Formula & Space group & Case & Method & Result \\
\hline
MnAg3Pt5 & Imm2 & - & PET-OMat-S (machine-learned potential) & GH 49.81 GPa; Young's modulus (Voigt–Reuss–Hill average) 134.9 GPa; highest Γ-point phonon frequency of the simulation cell 188.6 1/cm; mixing energy relative to MnPt8 and MnAg8 in the I4/mmm structure 25.47 meV/atom; νH 0.354; longitudinal sound speed in the polycrystalline material 3.763 km/s \\
GaAlN2 & Pca21 & (100) surface, 8.2 Å film & HSE06@PBE & calculated lowest direct bandgap 3.443 eV \\